When Zn(Sn) in L12 SnPt3 [Pm-3m, #221] (doped with 25% zinc) is calculated with DFT-PBEsol, the density of states within about 0.4 eV of the Fermi energy is 0.490 states/eV per atom.
When Mo(Si) in iron disilicide [P4/mmm, #123] (1 of 16 replaced) is calculated with DFT-HSE06, the density of states within about 0.4 eV of the Fermi energy is 0.215 states/eV per atom.
When Ga3InAu4La2 [P-4m2, #115] is calculated with DFT-HSE06, the density of states within about 0.4 eV of the Fermi energy is 0.416 states/eV per atom.
We ran r2SCAN+SOC on B(Se) in NaCl-type scandium monoselenide (1 of 16 replaced) and found that its density of states within about 0.4 eV of the Fermi energy is 0.584 states/eV per atom.
We ran DFT-HSE06 on Zn(Mg) in AgMgSr2 [P4/mmm, #123] (1 of 8 replaced) and found that its density of states within about 0.4 eV of the Fermi energy is 0.710 states/eV per atom.
We ran DFT-r2SCAN on Vac(Pd)^0 (site 1 of 3) in Cu2Pd5Sb [Fmmm, #69] (supercell of 32 atoms) and found that its density of states within about 0.4 eV of the Fermi energy is 0.489 states/eV per atom.
When Vac(Pt)^0 (site 1 of 3) in Ga3Pt4Sr2Sb [P-4m2, #115] (supercell of 30 atoms) is calculated with SOGGA, the density of states within about 0.4 eV of the Fermi energy is 0.410 states/eV per atom.
We ran r2SCAN+rVV10 on In(Zn)^0 in InZnCoZr [F-43m, #216] (supercell of 32 atoms) and found that its density of states within about 0.4 eV of the Fermi energy is 0.320 states/eV per atom.
When Ti6C3O2 [C2/m, #12] is calculated with DFT-PBEsol, the density of states within about 0.4 eV of the Fermi energy is 0.363 states/eV per atom.
We ran DFT-r2SCAN on Vac(Sr)^0 in Ni4Sr3Ge4 [I-43m, #217] (supercell of 33 atoms) and found that its density of states within about 0.4 eV of the Fermi energy is 0.579 states/eV per atom.
When Al(Sc)^0 (site 1 of 4) in Al2ZrSc9 [P4/mmm, #123] (supercell of 24 atoms) is calculated with SCAN+rVV10, the density of states within about 0.4 eV of the Fermi energy is 1.199 states/eV per atom.
We ran HSE12s on Pt(La)^0 (next to 1 La, 12 Pt and 3 Zn) in ZnPt8La3 [Cm, #8] (supercell of 36 atoms) and found that its density of states within about 0.4 eV of the Fermi energy is 0.394 states/eV per atom.
We ran DFT-PBEsol on Ru(Fe) (site 3 of 3) in Ni4Co3Fe3 [P3m1, #156] (doped with 16.7% ruthenium) and found that its density of states within about 0.4 eV of the Fermi energy is 1.172 states/eV per atom, its DOS spin polarization near E_F is -36.26 %, its net spin magnetisation per cell is 26.45 μB and its largest on-site spin moment is 2.424 μB.
When Va(V)^0 (site 3 of 3) in V5KS8 [C2/m, #12] (supercell of 28 atoms) is calculated with DFT-PBEsol, the density of states within about 0.4 eV of the Fermi energy is 0.578 states/eV per atom, the net spin magnetisation per cell is 0.000 μB and the largest on-site spin moment is 0.000 μB.
We ran optB88-vdW on ZnAgHf [P-62m, #189] and found that its density of states within about 0.4 eV of the Fermi energy is 0.583 states/eV per atom.
When Vac(Pt)^0 (site 2 of 3) in PdPt5Ge2Si [Cm, #8] (supercell of 27 atoms) is calculated with DFT-HSE06, the density of states within about 0.4 eV of the Fermi energy is 0.184 states/eV per atom.
When F(O) in YbRbO2 [R-3m, #166] (1 of 14 replaced) is calculated with DFT-PBEsol, the density of states within about 0.4 eV of the Fermi energy is 3.201 states/eV per atom.
We ran DFT-r2SCAN on Pd4Te5S3 [P3m1, #156] and found that its density of states within about 0.4 eV of the Fermi energy is 0.427 states/eV per atom.
We ran DFT-HSE06 on Ge(In) in AlIn2Sc3 [P4/mmm, #123] (1 of 8 replaced) and found that its density of states within about 0.4 eV of the Fermi energy is 0.599 states/eV per atom.
When a neutral Ta vacancy in Ti3Ta2Ge3 [P63/mcm] (32-atom cell) is calculated with TM, the density of states within about 0.4 eV of the Fermi energy is 0.698 states/eV per atom.
When Zn(Ge) in IrV6Ge [Pm-3, #200] (1 of 4 replaced) is calculated with r2SCAN+SOC, the density of states within about 0.4 eV of the Fermi energy is 0.910 states/eV per atom.
We ran optB88-vdW on a neutral Ni vacancy (site 2 of 3) in Fe4Ni3 [P-1] (28-atom cell) and found that its density of states within about 0.4 eV of the Fermi energy is 0.953 states/eV per atom, its DOS spin polarization near E_F is -43.90 %, its net spin magnetisation per cell is 48.57 μB and its largest on-site spin moment is 2.687 μB.
We ran MS0 on Al4CoPtRu2 [P4/mmm, #123] and found that its density of states within about 0.4 eV of the Fermi energy is 0.336 states/eV per atom.
When Vac(Nb)^0 in Ga3PtNb2 [P63/mmc, #194] (supercell of 36 atoms) is calculated with LDA (VWN), the density of states within about 0.4 eV of the Fermi energy is 0.455 states/eV per atom.